Rh2PtCuAl8 (space group C222), Co substituting for Cu, 1 in 4 by r²SCAN+rVV10 (remark: doubtful: the cells may differ in a second way, such as a distortion that only some of them made, so their differences needn't come from the stated change) => average DOS within approximately ±0.4 eV of the Fermi level 0.344 states/eV per atom
Hg₂SrZnO₄ (space group P2/m) by r²SCAN+D3(BJ) => volume 16.2 Å³ per atom
SrCa₂Pd₂ (space group P4/mbm), Ni_Pd, 1 in every 12 substituted by HSE06 => average DOS within approximately ±0.4 eV of the Fermi level 0.377 states/eV per atom
Ti₂Pd₂GaBi (space group I4̄2d), (110) slab, film 4.3 angstroms in thickness by r²SCAN+D3(BJ) => electron affinity 4.16 eV
VNbCSn (space group P3̄m1) by HSE06 => average DOS within approximately ±0.4 eV of the Fermi level 0.440 states/eV per atom
CdSnHg2Se4 (space group Pmn21), (010) surface, 15.0 Å film by PBEsol => theoretical Eg^dir 0.832 eV
V7Sn (space group I4/mmm), (100) surface, 6.4 Å film by MACE-MPA-0 (machine-learned potential) => E_surf 2.06 J/m^2
In4GaAs4Sb (space group I-4m2) by MACE-MPA-0 (machine-learned potential) => volume 29.7 Å³ per atom
Cd₂ZnTe₃ (space group C2) by r2SCAN => a-axis lattice constant 14.35 Å, length of lattice vector b 6.398 Å, c-axis length 9.070 Å, angle β between the conventional lattice vectors a and c 108.6 degrees
Sr₄Fe₃IrSi₄ (space group P4̄m2), neutral V_Fe (site 3 of 3), calculated in a cell of 24 atoms by PBEsol => average outward relaxation of the first-neighbor shell around the defect 0.090 Å, displacement d_max of the most displaced host atom 0.091 Å
LaYS₃ (space group P2₁/m), (001) slab, film 15.6 angstroms in thickness by HSE06 => mean nearest-neighbor separation 2.700 Å, z_max − z_min of the slab's atomic positions 13.91 Å, separation of the closest pair of atoms 2.624 Å
TiSi2-type RuAl₂, Be_Al, 1 in every 32 substituted by r²SCAN+rVV10+SOC => energy of substitution 1.05 eV